DFT results

## Hg5SSe4 in I-4
DFT-PBEsol results
formation energy: -0.21 eV per atom

## Hf2PdN in R3m
hybrid DFT (HSE06) results
formation energy: -1.16 eV per atom

## LiAuP2 in C2/m
hybrid DFT (HSE06) results
formation energy: -0.38 eV per atom

## MoRh3Zn2 in P4/mmm
LAK results
remark: doubtful: it includes the strain energy of another functional's geometry
formation energy: -0.32 eV per atom